Simulation summary

Ni3RuLa2 (R-3m) | r2SCAN+SOC | density of electronic states g(E) within roughly 0.4 eV on either side of the Fermi level: 0.761 states/eV per atom
AlGa2InN2P2 (P1) | DFT-r2SCAN | density of electronic states g(E) within roughly 0.4 eV on either side of the Fermi level: 0.049 states/eV per atom | alloy formation enthalpy from the Cm parent compounds In3AlN2P2 and Ga3AlN2P2: 46.65 meV per atom